Calculated properties

Crystal	Symmetry	Case	Theory	Remark	Result
Cu(C2H4) on η2-CuAl(001) with mixed Al/Cu termination (cell axes ordered b < c < a)	-	-	rev-vdW-DF2	this method missed its lab check	formation energy E_f with respect to solid copper and gaseous CH4 and H2 1.70 eV
zinc-blende AlAs	F-43m	vacancy of Al, net spin 2 μB at charge +1 and 3 μB at charge 0, in a metastable form at charge +1	r²SCAN	the same atoms are lower as another defect; may be a broken-symmetry spin state; the spin is unsure; one charge would lose its carrier to a band; from an extrapolated curve; such barriers missed their lab check, and real ones can be far lower	Marcus-theory energy barrier to hole capture, initial charge 0 0.13 eV
vitreous Hf2Si2O5N2	-	reaction Si-O + H2 → Si-H + H-O of one molecule with one Si-O bond, site selected as typical, Si–O distance 1.63 Å, first shell of 1 O and 3 N for the attacked Si and 2 Si for the leaving O, Si–O–Si = 132°	transition-state theory on r2SCAN+rVV10	not checked against measurements; a learned potential made the glass; the search is unsure in glasses with a metal; the highest of 2 saddles; rough, as the saddle's unstable mode wasn't resolved; the attacked bond doesn't fully break; a higher saddle may lie on the way; the search may have missed a lower form; no tunnelling or back reaction	log10 of the rate constant in s⁻¹ from the pre-reaction complex at 400 °C -8.0; lg r at 400 °C (reaction frequency r per bond in s⁻¹, gas uptake equilibrated at 1 bar) -12.4; log10 of the rate constant in s⁻¹ from the pre-reaction complex at 900 °C 0.3; lg r at 900 °C (reaction frequency r per bond in s⁻¹, gas uptake equilibrated at 1 bar) -4.5
fluorinated m-ZrO2(-111) with 18.0 F/nm²	-	ligand transfer F* + B(CH3)3 → CH3* + BF(CH3)2, which hands CH3 to a top Zr atom (originally bonded to 5 F and 3 O), 1.33 nm^2 surface supercell	transition-state theory on rev-vdW-DF2//r2SCAN+rVV10	r2SCAN+rVV10 missed its lab check on barriers; the starting site has a lower form; the surface is metastable, as it has a lower form	base-10 logarithm of the forward rate per unoccupied site in s⁻¹, from the gas at 1 Torr, 150 °C -13.2; base-10 logarithm of the forward rate per unoccupied site in s⁻¹, from the gas at 1 Torr, 250 °C -10.8; base-10 logarithm of the forward rate per unoccupied site in s⁻¹, from the gas at 1 Torr, 350 °C -9.2; log10 of the rate constant (s⁻¹) from the adsorbed state at 150 °C -5.2; log10 of the rate constant (s⁻¹) from the adsorbed state at 250 °C -2.3; log10 of the rate constant (s⁻¹) from the adsorbed state at 350 °C -0.3